Simulation summary

formula & space group & method & absolute value of the hydrostatic deformation potential of the HSE06 band gap [eV] \\
\hline
K$_2$NaAlP$_2$ & #72 & derived from HSE06 under pressure (with r2SCAN+rVV10's cells and pressures) & 6.02 \\
Rb2AgInCl6 double perovskite & Fm-3m & derived from HSE06 under pressure (with r2SCAN+rVV10's cells and pressures) & 1.24 \\